At the LDA on r2SCAN+rVV10 geometries level, an unsupported 6-cation-layer (001) slab cleaved from ferroelectric o-HfO₂ (Pca21) (polar axis c, with 3 H2O taken up on each face and 1 × (H⁺ taken off on the positive face and H⁺ added on the negative face) per 26 Å² cell) (remark: not checked against measurements; some molecules are loosely bound and turn easily; sensitive to the arrangement of H) shows a vacuum level difference between the polar faces (positive minus negative) of 1.08 eV.
According to PBEsol on r2SCAN+rVV10 geometries, an unsupported 8-cation-layer (011) slab cleaved from ferroelectric o-ZrO₂ (Pca21) (polar axis c, with 4 H2O taken up on each face and 1 × (H⁺ taken off on the positive face and H⁺ added on the negative face) per 38 Å² cell) (remark: not checked against measurements; some molecules are loosely bound and turn easily; sensitive to the arrangement of H) has a vacuum level difference between the polar faces (positive minus negative) of 0.86 eV.
At the r2SCAN+rVV10 level, a free-standing (101) film of 8 cation layers cut from polar orthorhombic (Pca21) Hf0.5Zr0.5O2 (polar axis c, Hf and Zr in alternate planes, with 1 H2O taken up on each face and 1 × (H⁺ taken off on the positive face and H⁺ added on the negative face) per 37 Å² cell) (remark: not checked against measurements; sensitive to the arrangement of H) shows a vacuum level difference between the polar faces (positive minus negative) of -0.29 eV and an ionization potential change ΔI compared with the bare slab (bulk valence band top to vacuum level, both faces averaged) of -0.23 eV.
According to r2SCAN on r2SCAN+rVV10 geometries, a freestanding (0001)-oriented film of wurtzite AlN (P63mc, 7 cation layers thick) (2×2 cell, with 3 × (OH⁻ added on the positive face and H⁺ added on the negative face) per 33 Å² cell) (remark: not checked against measurements; sensitive to the arrangement of H) has a vacuum level difference between the polar faces (positive minus negative) of 1.88 eV.